First-principles data

Formula, Symmetry, Case, Functional, Result
BiIn₄Sb₃O₁₆, P1̄, carriers: electrons, HSE06, smallest principal electron effective mass (HSE06) 0.22 m₀; HSE06 electron effective mass along the heaviest direction 0.30 m₀; assured electron density-of-states effective mass (HSE06) 0.26 m₀; HSE06 conduction-band complexity factor 1; assured HSE06 conduction-band complexity factor 1; HSE06 minimum direct CB1–CB2 splitting near the CBM 2.82 eV
ordered Hg₀.₅Cd₀.₅S, Pna2₁, carriers: electrons, HSE06, smallest principal electron effective mass (HSE06) 0.12 m₀; HSE06 electron effective mass along the heaviest direction 0.13 m₀; assured electron density-of-states effective mass (HSE06) 0.12 m₀; HSE06 conduction-band complexity factor 0.9; assured HSE06 conduction-band complexity factor 0.9; HSE06 minimum direct CB1–CB2 splitting near the CBM 1.56 eV
CdIn₂GeN₄, Pmn2₁, carriers: electrons, HSE06, "smallest principal electron effective mass (HSE06) 0.13 m₀; HSE06 electron effective mass along the heaviest direction 0.13 m₀; assured electron density-of-states effective mass (HSE06) 0.13 m₀; HSE06 conduction-band complexity factor 0.9; assured HSE06 conduction-band complexity factor 0.9; minimum vertical separation between the two lowest conduction bands near the CBM (HSE06, up to 5 eV) 3.10 eV"